Computed values

r2SCAN+rVV10 gives LaCaTe2 (R-3m, no. 166) a reflectance at 450 nm of 22 %, a reflectance at 550 nm of 13 %, a reflectance at 633 nm of 13 % and a reflectance at 650 nm of 13 %. r2SCAN gives Ce (Cmcm, no. 63) a reflectance at 450 nm of 66 %, a reflectance at 550 nm of 69 %, a reflectance at 633 nm of 69 % and a reflectance at 650 nm of 69 %. r2SCAN predicts that Ga4Ca3Ge2 (P-62m, no. 189) has a reflectance at 450 nm of 63 %, a reflectance at 550 nm of 63 %, a reflectance at 633 nm of 60 % and a reflectance at 650 nm of 59 %. r2SCAN gives PdTeS (C2/m, no. 12) a reflectance at 450 nm of 52 %, a reflectance at 550 nm of 60 %, a reflectance at 633 nm of 64 % and a reflectance at 650 nm of 64 %. r2SCAN gives AlLaGe (P-6m2, no. 187) a reflectance at 450 nm of 41 %, a reflectance at 550 nm of 42 %, a reflectance at 633 nm of 50 % and a reflectance at 650 nm of 52 %. r2SCAN predicts that Ga12AuCa2 (P4/mmm, no. 123) has a reflectance at 450 nm of 64 %, a reflectance at 550 nm of 62 %, a reflectance at 633 nm of 59 % and a reflectance at 650 nm of 59 %. r2SCAN gives AlPdIrSc (F-43m, no. 216) a reflectance at 450 nm of 33 %, a reflectance at 550 nm of 41 %, a reflectance at 633 nm of 48 % and a reflectance at 650 nm of 50 %. r2SCAN gives ZnNi6La2Ge (C2/m, no. 12) a reflectance at 450 nm of 52 %, a reflectance at 550 nm of 60 %, a reflectance at 633 nm of 63 % and a reflectance at 650 nm of 64 %. r2SCAN predicts that Mg2InGa2 (P4/mbm) has a reflectance at 450 nm of 82 %, a reflectance at 550 nm of 84 %, a reflectance at 633 nm of 86 % and a reflectance at 650 nm of 87 %. r2SCAN gives YLa5N5 (C2/m, no. 12) a reflectance at 450 nm of 27 %, a reflectance at 550 nm of 23 %, a reflectance at 633 nm of 18 % and a reflectance at 650 nm of 17 %. r2SCAN gives Cu9Pd2La3 (Immm, no. 71) a reflectance at 450 nm of 49 %, a reflectance at 550 nm of 51 %, a reflectance at 633 nm of 55 % and a reflectance at 650 nm of 56 %. r2SCAN predicts that ordered ScHf2.5Zr2.5 (C2/m, no. 12) has a reflectance at 450 nm of 47 %, a reflectance at 550 nm of 52 %, a reflectance at 633 nm of 58 % and a reflectance at 650 nm of 59 %. r2SCAN gives Zn2AuMg3Y3 (P-62m, no. 189) a reflectance at 450 nm of 52 %, a reflectance at 550 nm of 69 %, a reflectance at 633 nm of 66 % and a reflectance at 650 nm of 66 %. r2SCAN gives Pd2AuO4 (I41/a) a reflectance at 450 nm of 36 %, a reflectance at 550 nm of 36 %, a reflectance at 633 nm of 35 % and a reflectance at 650 nm of 35 %. r2SCAN predicts that MgSc2La (P4mm, no. 99) has a reflectance at 450 nm of 61 %, a reflectance at 550 nm of 59 %, a reflectance at 633 nm of 63 % and a reflectance at 650 nm of 64 %. r2SCAN gives PtZnGa (P4/nmm) a reflectance at 450 nm of 65 %, a reflectance at 550 nm of 80 %, a reflectance at 633 nm of 84 % and a reflectance at 650 nm of 84 %. r2SCAN gives Co5Pt4 (I4/mmm) a reflectance at 450 nm of 65 %, a reflectance at 550 nm of 66 %, a reflectance at 633 nm of 67 % and a reflectance at 650 nm of 68 %. r2SCAN+rVV10 gives ZrTe2 (C2/m, no. 12) a reflectance at 450 nm of 35 %, a reflectance at 550 nm of 45 %, a reflectance at 633 nm of 50 % and a reflectance at 650 nm of 50 %. r2SCAN gives Hf2NiN2 (I4/mmm, no. 139) a reflectance at 450 nm of 29 %, a reflectance at 550 nm of 32 %, a reflectance at 633 nm of 37 % and a reflectance at 650 nm of 38 %. r2SCAN gives AgCrTi (P4/nmm, no. 129) a reflectance at 450 nm of 54 %, a reflectance at 550 nm of 58 %, a reflectance at 633 nm of 60 % and a reflectance at 650 nm of 61 %. r2SCAN predicts that PtZnBa2O6 (Fm-3m, no. 225) has a reflectance at 450 nm of 15 %, a reflectance at 550 nm of 9 %, a reflectance at 633 nm of 25 % and a reflectance at 650 nm of 27 %. r2SCAN gives Ni2La2SbP (P-6m2, no. 187) a reflectance at 450 nm of 37 %, a reflectance at 550 nm of 43 %, a reflectance at 633 nm of 48 % and a reflectance at 650 nm of 46 %. r2SCAN gives La4CoIn (C2/m) a reflectance at 450 nm of 56 %, a reflectance at 550 nm of 58 %, a reflectance at 633 nm of 59 % and a reflectance at 650 nm of 59 %. r2SCAN gives Ru4Ca3Ge4 (I-43m, no. 217) a reflectance at 450 nm of 36 %, a reflectance at 550 nm of 45 %, a reflectance at 633 nm of 43 % and a reflectance at 650 nm of 43 %.